Calculated properties

According to r²SCAN ΔSCF on r²SCAN+rVV10 geometries, a Cl atom (bonded to Al, and to Hf of the surface) of intact adsorbed AlMe2Cl on bare monoclinic HfO2(001) (coverage 0.95 per nm²) (remark: not checked against measurements; the surface is metastable, as it has a lower form; a bond of the surface opens) has a Cl 2p3/2 core-level shift vs. gas-phase dimethylaluminum chloride (Cl bonded to Al) of -0.34 eV, an initial-state part of the Cl 2p3/2 shift (relative to Cl bonded to Al in gaseous AlMe2Cl) of 1.17 eV and a final-state (screening) part of the Cl 2p3/2 shift (relative to Cl bonded to Al in gaseous AlMe2Cl) of -1.51 eV.
At the r²SCAN+rVV10 level, the ligand transfer F* + Al(CH3)3 → CH3* + AlF(CH3)2, which hands CH3 to a top In atom (originally bonded to 3 O and 3 F; already with 2 CH3 in place of as many F; already 2.7 Å from its original site) on fluorinated bixbyite In2O3(111), with 3.4 F per nm² (1.78 nm² cell) shows a q_TS(In) of the reacting atom (Bader) of 1.36 e, a q_TS(F) of the reacting atom (Bader) of -0.81 e, a q_TS(Al) of the reacting atom (Bader) of 2.41 e and a q_TS(C) of the reacting atom (Bader) of -0.44 e.
According to B2GP-PLYP-D3(BJ)//ωB97X-D3(BJ), the gas-phase dissociative electron attachment e⁻ + CrO2(NMe2)2 → CrO(NMe2)2⁻ + O (remark: not checked against measurements; the double hybrid and the other functionals disagree) has a minimum energy thermochemically required for the reaction at 0 K of 5.84 eV.
At the r²SCAN+rVV10//rev-vdW-DF2 level, the reaction HCOOH* → COOH* + H* on Ir(111) precovered with 1.2 (EtCp) per nm² (1.61 nm² cell) (remark: not checked against measurements) shows a ΔE of reaction with adsorbates at infinite separation of -0.92 eV.
At the HSE06-D3(BJ)//r²SCAN+rVV10 level, the ligand transfer F* + Si(CH3)3(NMe2) → NMe2* + SiF(CH3)3, which hands NMe2 to a top Al atom (originally bonded to 5 F) on α-AlF3(01-12) at its fivefold-coordinated site (1.92 nm² surface cell) (remark: r2SCAN+rVV10 missed its lab check on barriers) shows an E_a from the adsorbed state of 1.49 eV, an energy of the transition state relative to the isolated reactants of 0.15 eV and a reverse barrier height referenced to the adsorbed products of 0.64 eV.
According to HSE, an added Si atom (bonded to 1 O at 1.65 Å and 3 Si at 2.23 to 2.25 Å; 0.2 Å into the amorphous SiO2 from the interface) at Si on C's site (charge 0; 0.2 Å into the amorphous SiO2 from the interface) in a stack of SiO2 film on (1-100)-oriented 4H-SiC (remark: one small model of the interface) has a ground-state intrinsic atomic orbital (IAO) charge on the silicon atom of 0.37 e.
At the r²SCAN+rVV10//rev-vdW-DF2 level, Zr(CH3)F3* + H* ⟶ ZrF3* + CH4* on the Al-terminated (110) slab of ZrAl3 in the D0₂₃ structure (remark: this method puts whole depositions too far uphill) shows a ΔE of reaction with adsorbates at infinite separation of 0.59 eV.
According to harmonic transition-state theory on r²SCAN+rVV10//rev-vdW-DF2, the reaction Rh(EtCp)* → Rh(cyclo[C(CHCH3)CHCHCHCH])* + H* on Rh(100) (remark: the same calculation in rev-vdW-DF2 missed its lab check on barriers; an adsorbate's ring lies on the surface, and has nearly left its metal) has a log10 of the backward rate constant in site⁻¹ s⁻¹ at 300 °C and unit coverages of -1.1.
At the r²SCAN level, an O atom (bonded to 3 Ga; 2.46 Å from the defect) at an O vacancy (charge +2; the missing O was bonded to 3 Ga; nearest metals Ga at 1.9 Å, Ga at 2.2 Å, Ga at 2.6 Å, In at 2.8 Å and Ga at 3.1 Å) in indium gallium oxide (amorphous, 1 In per 2 Ga) (remark: not checked against measurements; a learned potential made the glass; includes a lasting rearrangement of the glass; without the cell's charged background, about 0.2 eV higher per unit of positive charge; with the core hole its sign may differ) shows an initial-state O 1s core-level shift (CLS) from the mean O binding energy in the defect-free film of 0.10 eV and an initial-state chemical shift of the O 1s XPS binding energy from the same atom's defect-free value of 0.33 eV.
At the HSE06 on r²SCAN geometries level, Zn2SnO4 (P4122) with Cl on 3.12% of the O sites (1.5×10²¹ cm⁻³) (periodic array of neutral dopants, site beside 3 Zn and 1 Sn, at the undoped r2SCAN lattice, site symmetry 1, no spin-orbit coupling) (remark: this method missed its lab check) shows an optical effective mass along the c axis (undoped host, rigid bands, same electron concentration) of 0.449 m_e and a Drude effective mass transverse to the c axis of the dopant-free host with the same number of electrons in rigid bands of 0.457 m_e.
At the rev-vdW-DF2 level, the band of the Hf-Cl stretch of Cl bonded to Hf (one mode per cell) at the reacting site after the step HfCl3* → HfCl2* + Cl* (earlier: HfCl4 dissociates at its bond to Cl) on ZrO2(-111) (monoclinic, clean surface) (cell area 1.3 nm²) (remark: such values missed their lab check in r2SCAN+rVV10; the product may have lower forms; less sure, as it couples to atoms that were held) shows a harmonic normal-mode frequency of 380 cm-1.
According to HISS, an O dangling bond (backed by one Si) with added H near the interface of amorphous SiO2 on monolayer MoS2 (at a depth of 0.5 Å in amorphous SiO2 from interface 1) (remark: one site in one model; a lower structure may be missing; the same calculation in HSE06 missed its lab check) has a passivation energy with atoms taken from or released to H2 molecules, E_F at mid-gap of 1L MoS2 (negative exothermic) of -2.80 eV.
At the r²SCAN on HSE06 geometries level, the Fe_Ga-As_N associate in hexagonal GaN (charge +2, spin 5/2, about Cs symmetry, nucleus: Ga with 4 N at 1.91 to 1.98 Å, 2.78 Å from the atom with the most spin) (remark: a state with opposed spins is lower; not HSE06's ground state; not a gapped ground state in this method; the isotropic part lacks core polarization; in a test radical the isotropic part was over 25% off the all-electron value) shows an A_iso(⁶⁹Ga) of 3.53 MHz and an axial hyperfine coupling constant b of ⁶⁹Ga (with A∥ = a + 2b) of 0.64 MHz.
According to TASK, V_N defect in the interface region of Si2N2O on Si(001) (site in the amorphous Si2N2O film, 3.3 Å off interface 1, CN = 3 (Si)) (remark: one site in one model; shallow levels aren't counted) has an equilibrium charge state at E_F = E_VBM of Si of 1 e and a stable charge q with the Fermi energy at the bottom of the Si conduction band of -1 e.
According to RPBE-D3//r²SCAN+rVV10, dicobalt hexacarbonyl tert-butylacetylene adsorbed on α-cristobalite SiO2(101) with 4.9 F per nm² (not dissociated, surface concentration 0.61E14 cm-2) (remark: not checked against measurements) has an E_ads (negative for stable adsorption) of -0.62 eV.
At the r²SCAN + harmonic transition-state theory level, an additional Cl atom in a-W2N (neglecting quantum-mechanical tunneling, mean for the set of cells) (remark: not checked against measurements; the glass itself settled at a site, which makes this unsure; a cell of the glass isn't fully settled; the settled glass's own saddles weren't calculated, which makes the barrier unsure; a most stable site has a host atom moved to another place, and a lower one may have been missed; an unconverged hop may be higher; the glass itself settled at a saddle, which makes this unsure; leaves out a cell with no converged saddle; for H in metallic glasses such barriers are mostly above the measured ones; a learned potential made the glass; may be off by several orders of magnitude) shows a decimal logarithm of diffusivity D in m²·s⁻¹ at T = 25 °C of -74.9, a decimal logarithm of diffusivity D in m²·s⁻¹ at T = 100 °C of -61.3 and a decimal logarithm of diffusivity D in m²·s⁻¹ at T = 400 °C of -37.1.
At the HSE06 at r²SCAN's lattice level, N on O's site next to a vacancy of Al in α-Al2O3 in R-3c (charge -3, C1 symmetry, local vibrational mode: the only one) (remark: its lab check passed, but had no case like this; may lie within the host's longitudinal optical band) shows a mode frequency (harmonic) of 922 cm-1.
At the r²SCAN+rVV10//rev-vdW-DF2 level, the reaction CCCHC(CF2)O* → CCCHC(CF)O* + F* on Al/Cu-terminated θ-CuAl2(101) (remark: the same calculation in rev-vdW-DF2 missed its lab check) shows an E_a from the adsorbed reactant of 0.33 eV.
At the r²SCAN with a full core hole level, an O atom (neighbours Ga at 1.84 Å (which has 4 O), Zn at 2.04 Å (5 O), Zn at 2.17 Å (4 O), In at 2.22 Å (4 O); 2.71 Å from the defect) at an O vacancy (charge 0; the missing O was bonded to 2 In and 2 Zn; nearest metals In at 1.6 Å, In at 1.8 Å, Zn at 2.3 Å, Zn at 2.5 Å and Zn at 3.2 Å) in amorphous In-Ga-Zn oxide (In:Ga:Zn = 3:1:1) (1 eV broadening, energy scale calibrated to ZnO's measured peak) (remark: not checked against measurements; a learned potential made the glass; includes a lasting rearrangement of the glass) shows a cross section at the 1st of 3 maxima in the O K-edge NEXAFS spectrum of 0.98 Mb, a X-ray absorption cross-section σ at the 2nd of 3 O K-edge peaks of 0.77 Mb and an O K-edge XANES intensity at the top of peak 3 of 3 (as a cross section) of 0.58 Mb.
At the HSE06 ΔSCF on r²SCAN+rVV10 geometries level, a C atom (bonded to H, O and 2 C) of intact adsorbed iPrOH on clean (0001) surface of hexagonal La2O3 (surface coverage 0.83 nm⁻²) (remark: its lab check passed, but had no case like this; a little less sure, as it converged slowly) shows a C 1s binding energy (referenced to the vacuum level of the adsorbate-free surface, calibrated to one measured line) of 291.20 eV.
According to HSE06 on r²SCAN geometries, an O atom (bonded to 2 In, 1 Ga and 1 Zn; 2.95 Å from the defect) at an O vacancy holding one H (charge +1; as H on metal; the missing O was bonded to 1 In, 1 Ga and 1 Zn; nearest metals Zn at 2.0 Å, Ga at 2.0 Å, In at 2.9 Å, Ga at 3.1 Å and Ga at 3.2 Å) in amorphous oxide with a metal composition of In:Ga:Zn = 1:2:1 (remark: such values missed their lab check; a learned potential made the glass) has a NQCC C_Q for ¹⁷O of 4.93 MHz.
According to GGA-PBEsol, a perovskite BaTiO3 supercell of 8 formula units with 1 Ti replaced by Mg and another 2 by Nb (lowest-energy config. found, stress = 0, SG Cm, pseudocubic a ≤ b ≤ c) (remark: the same calculation in r2SCAN+rVV10 missed its lab check; the cell is polar, so this may be a frozen ferroelectric's response) has an a-axis soft-mode frequency of 95 cm-1, an ω_soft (E ∥ b) of 129 cm-1, a frequency of the soft mode polarized along c of 129 cm-1, a relative contribution of the soft mode to the lattice dielectric constant along a of 0.23, a soft-mode share of the b-axis lattice permittivity of 0.17 and a ratio of the soft-mode dielectric strength to the ionic permittivity along c of 0.17.
According to HSE06 on r²SCAN geometries, a Zn atom (bonded to 4 O; 3.56 Å from the defect) at interstitial H (charge -1; as a hydroxyl; nearest metals Zn at 2.5 Å, Zn at 2.6 Å, In at 2.8 Å, Ga at 3.0 Å and In at 3.2 Å) in amorphous oxide with a metal composition of In:Ga:Zn = 2:1:3 (remark: such values missed their lab check; a learned potential made the glass; it may ionize in a larger cell; metals trap two of the electrons, and in HSE06 such forms are almost never as stable as charge +1; includes a lasting rearrangement of the glass; the sign means little, as η is near 1) has a ⁶⁷Zn C_Q of -12.2 MHz.
According to GGA-PBEsol, a kink in the step along [1-11] on the (110) surface of Ta in Im-3m (unreconstructed, from the vicinal (17 14 -5) and (15 10 -3) surfaces with kinks 12.3 and 10.4 Å apart and terraces 9.6 and 9.1 Å wide, mean of its two sorts of kink) (remark: the same calculation in r2SCAN+rVV10 missed its lab check; not converged with the slab's thickness or the k-mesh) has a formation energy per kink of 142 meV, an average thermal kink spacing estimated at 25 °C for non-interacting kinks of 35 nm, an average thermal kink spacing estimated at 200 °C for non-interacting kinks of 4.9 nm and an average thermal kink spacing estimated at 400 °C for non-interacting kinks of 1.9 nm.